First-principles data

* LiScIrSb (F-43m): DFT (PBEsol) volume 16.2 Å³/atom
* YAgSe2 (P-3m1): DFT (r2SCAN) volume 24.1 Å³/atom